With PBEsol, we obtain for Ca2 O6 Pb1 W1 in C2/m, monoclinic an electron effective mass of 0.46 m0.
With mTASK, we obtain for Ac1 O6 Sc1 W1 in P312, trigonal (remark: doubtful) an electron effective mass of 3.36 m0.
With vdW-DF3-opt1, we obtain for Ag1 Ca1 I1 Te1 in R-3m, rhombohedral an electron effective mass of 0.26 m0.
Calculations on VPb2I6 in C2/m with r2SCAN+rVV10 (remark: doubtful) yield an electron effective mass of 1.57 m0.
Calculations on MgZn4Te3Se2 in P1 with PBEsol yield an electron effective mass of 0.10 m0.
Calculations on Li2SrSe2 in P-3m1 with PBEsol yield an electron effective mass of 0.62 m0.
With r2SCAN, we obtain for In1 N6 Sc4 Y1 in P3m1, trigonal an electron effective mass of 0.39 m0.
With r2SCAN, we obtain for In2Al5P7 in R3m an electron effective mass of 0.35 m0.
Calculations on Ag1 Al2 Br8 Cu1 in C2, monoclinic with PBEsol (remark: doubtful: it relaxed to a cell whose proportions differ from the given one's by over 8%) yield an electron effective mass of 0.34 m0.
Calculations on Ge1 Te3 Y1 in P-31m, trigonal with r2SCAN+D3(BJ) yield an electron effective mass of 0.44 m0.
With r2SCAN+D3(BJ)-ATM, we obtain for Hf1 Mg1 O6 Sc2 in R-3, rhombohedral an electron effective mass of 3.02 m0.
With rVV10, we obtain for Cl5 N2 P1 in P1, triclinic (remark: doubtful) an electron effective mass of 2.56 m0.
Calculations on Na2LaSbTe4 in P2/m with PBEsol (remark: doubtful) yield an electron effective mass of 0.23 m0.
Calculations on Cd1 Cs2 S2 in Ibam, orthorhombic with MS1 yield an electron effective mass of 0.33 m0.
Calculations on Ge1 Mg4 Si3 Sr4 in Pm, monoclinic with mBJ yield an electron effective mass of 0.46 m0.
Calculations on K1 Rh1 Te2 in R-3m, rhombohedral with PBEsol yield an electron effective mass of 0.20 m0.
With r2SCAN, we obtain for As2 Ca1 Ge1 O8 in C2/m, monoclinic an electron effective mass of 0.45 m0.
Calculations on Ca1 O3 Zr1 in Cmcm, orthorhombic with r2SCAN+D3(BJ) yield an electron effective mass of 0.80 m0.
Calculations on Al1 As3 Ga1 In2 Sb1 in Pmm2, orthorhombic with r2SCAN yield an electron effective mass of 0.05 m0.
With PBEsol, we obtain for Mg1 Se2 Zn1 in Pmc21, orthorhombic an electron effective mass of 0.14 m0.
With r2SCAN, we obtain for Mg1 O5 Pb1 Zr1 in P-1, triclinic an electron effective mass of 0.45 m0.
Calculations on Cd1 O2 Sr1 in R-3m, rhombohedral with mBJ yield an electron effective mass of 0.38 m0.
With TASK, we obtain for Al1 In4 N5 in I-4m2, tetragonal an electron effective mass of 0.11 m0.
Calculations on Be2 Cu1 In1 Te4 in I-42m, tetragonal with LDA yield an electron effective mass of 0.32 m0.
Calculations on Ga2 In2 Lu1 N5 in Imm2, orthorhombic with HSE06 yield an electron effective mass of 0.16 m0.
With LDA, we obtain for Pt1 Se6 Sn2 in P-31m, trigonal an electron effective mass of 0.33 m0.
With r2SCAN, we obtain for Al1 Ga3 Te6 in P1, triclinic an electron effective mass of 0.25 m0.
Calculations on magnesite (MgCO3) in R-3c (+1.5% biaxial strain in the (0001) plane, other dimensions held) with WC yield an electron effective mass of 1.16 m0.
With r2SCAN, we obtain for SrCaNI in R-3m an electron effective mass of 0.53 m0.
With HSE12s, we obtain for Ge1 Pt3 Si2 Ti3 in Imm2, orthorhombic (remark: doubtful) an electron effective mass of 1.51 m0.
With r2SCAN, we obtain for Bi1 Li2 Rb4 Sb1 in Amm2, orthorhombic an electron effective mass of 0.17 m0.
With r2SCAN+D3(BJ), we obtain for Al2 Mg2 S2 Se3 in P-3m1, trigonal an electron effective mass of 0.39 m0.